Within PBEsol, ReCrO6 (P4/mmm, No. 123) (remark: doubtful) is found to have an electronic density of states near the Fermi level (within about 0.4 eV) of 0.288 states/eV per atom.
Within HSE06@PBE, a film, in (110) orientation, of LiI (around 11 angstroms thick, outermost iodine swapped out for bromine) is found to have a calculated direct band gap of 4.108 eV.
Within PBE, Ge11Si (P1, No. 1) is found to have a calculated occupied-unoccupied gap of 0.119 eV.
Cd substituting for In in Sc3In2N5 (R-3m) (1 in 6) was studied in PBE (remark: doubtful: it includes the strain energy of another functional's geometry), where its substitutional energy equals 1.51 eV.
As substituting for O (next to 1 Si and 2 Ti) in TiSiO4 (Pmn21) (12.5% As) was studied in LDA (remark: doubtful: the moment doesn't fit the electron count, so bands are partly filled on this k-mesh), where its net μ_spin per cell equals 0.823 μ_B and its maximum local spin moment equals 0.228 μ_B.
HfNb2Mo3N6 (P-62m, No. 189) was studied in optB88-vdW (remark: doubtful: it includes the strain energy of another functional's geometry), where its ΔH_mix relative to NbMoN2 (P-6m2) and HfMoN2 (P-6m2) equals -16.64 meV per atom.
Pt substituting for Ag in Ag2O (P42/nnm) (under -0.8% of biaxial strain in the (001) plane, 1 in 16) was studied in WC (remark: doubtful: it includes the strain energy of another functional's geometry), where its substitutional energy equals 0.66 eV.
A two-dimensional (2D) nanosheet of PtPdSe2S2 (Pc, No. 7) (1L) was studied in rev-vdW-DF2, where its electron band mass equals 0.83 mₑ.